trigonal HfZrVS<sub>6</sub> (space group P312); DFT (LDA); mean density of states in a window of roughly ±0.2 eV centred on E<sub>F</sub> 0.518 states/eV per atom; spin polarisation near the Fermi level 96.36 %; largest atomic spin magnetic moment 0.906 Bohr magnetons
hexagonal CaPdP (space group P6<sub>3</sub>/mmc); TM; mean density of states in a window of roughly ±0.2 eV centred on E<sub>F</sub> 0.606 states/eV per atom
cubic HfPd<sub>7</sub> (space group Fm-3m), at 3 GPa; DFT-PBEsol; mean density of states in a window of roughly ±0.2 eV centred on E<sub>F</sub> 0.892 states/eV per atom; Voigt–Reuss–Hill shear modulus 74.92 GPa; aggregate Young's modulus Y (VRH) 201.6 GPa; single-crystal elastic constant C11 271.9 GPa; single-crystal elastic constant C12 190.6 GPa; single-crystal elastic constant C44 112.7 GPa
rhombohedral Ir<sub>3</sub>Mg<sub>4</sub> (space group R-3m); DFT-HSE06 (remark: doubtful: it relaxed to a cell whose proportions differ from the given one's by over 8%); mean density of states in a window of roughly ±0.2 eV centred on E<sub>F</sub> 0.560 states/eV per atom
hcp iron (space group P6<sub>3</sub>/mmc), +3% uniaxial strain along [1-100], other dimensions held; DFT-HSE06; mean density of states in a window of roughly ±0.2 eV centred on E<sub>F</sub> 0.847 states/eV per atom; mean Fermi velocity ⟨v<sub>F</sub>⟩ 5.008 10⁵ m/s; strain-induced change in total energy 16.85 meV/atom; uniaxial stress (tension positive) 17.63 GPa
monoclinic Rh<sub>7</sub>Sn<sub>3</sub> (space group C2/m), at 3 GPa; TASK; mean density of states in a window of roughly ±0.2 eV centred on E<sub>F</sub> 0.572 states/eV per atom
tetragonal Mn<sub>2</sub>Cu<sub>3</sub> (space group I4/mmm), on the lattice of Mn2Au3; BEEF-vdW; mean density of states in a window of roughly ±0.2 eV centred on E<sub>F</sub> 0.556 states/eV per atom; spin polarisation near the Fermi level -37.18 %; largest atomic spin magnetic moment 4.029 Bohr magnetons
rhombohedral KRuBi<sub>2</sub>O<sub>6</sub> (space group R3), -1.2% biaxial strain in the (0001) plane; DFT (LDA); mean density of states in a window of roughly ±0.2 eV centred on E<sub>F</sub> 0.548 states/eV per atom; spin polarisation near the Fermi level -19.44 %; largest atomic spin magnetic moment 0.363 Bohr magnetons
monoclinic AlGeTe<sub>3</sub> (space group P2<sub>1</sub>/m), on the lattice of InGeTe3; DFT-r2SCAN; mean density of states in a window of roughly ±0.2 eV centred on E<sub>F</sub> 0.342 states/eV per atom
tetragonal Co<sub>3</sub>GeTe<sub>4</sub> (space group I-42m); DFT-PBEsol; mean density of states in a window of roughly ±0.2 eV centred on E<sub>F</sub> 0.973 states/eV per atom; spin polarisation near the Fermi level -6.00 %; largest atomic spin magnetic moment 0.960 Bohr magnetons
tetragonal LaFeCN (space group P4/nmm), at 5 GPa; OFR2; mean density of states in a window of roughly ±0.2 eV centred on E<sub>F</sub> 0.384 states/eV per atom
tetragonal Pb<sub>2</sub>ZnSnTe<sub>4</sub> (space group P4/mmm), at 1.5 GPa; DFT-PBEsol; mean density of states in a window of roughly ±0.2 eV centred on E<sub>F</sub> 0.226 states/eV per atom
TaWMo2C4 (space group P3m1); LAK; mean density of states in a window of roughly ±0.2 eV centred on E<sub>F</sub> 0.317 states/eV per atom
orthorhombic NiPt<sub>3</sub>Te<sub>4</sub> (space group Fmmm), +1% biaxial strain in the (001) plane; DFT-r2SCAN; mean density of states in a window of roughly ±0.2 eV centred on E<sub>F</sub> 0.127 states/eV per atom; strain-induced change in total energy 1.542 meV/atom; avg. in-plane stress (+ = tension) 0.991 GPa
TiVCrN3 (space group P3m1); WC; mean density of states in a window of roughly ±0.2 eV centred on E<sub>F</sub> 0.545 states/eV per atom; spin polarisation near the Fermi level 4.46 %; largest atomic spin magnetic moment 2.094 Bohr magnetons
monoclinic NbCuTe<sub>2</sub> (space group P2<sub>1</sub>/m); OFR2; mean density of states in a window of roughly ±0.2 eV centred on E<sub>F</sub> 0.336 states/eV per atom